DFT results

Within MACE-MPA-0 (machine-learned potential), orthorhombic W3Nb2 in Fmmm is found to have an energy of formation of -0.05 eV/atom.
double perovskite WZnCa2O6 was studied in vdW-DF-C09, where its energy of formation equals -2.89 eV/atom.
Within r2SCAN+D3(BJ), orthorhombic In3PAs2 in Pmm2 is found to have an energy of formation of -0.36 eV/atom.
Within revPBE+D3(BJ), monoclinic AlGa4As2PSb2 in Cm (remark: doubtful: it includes the strain energy of another functional's geometry) is found to have an energy of formation of -0.19 eV/atom.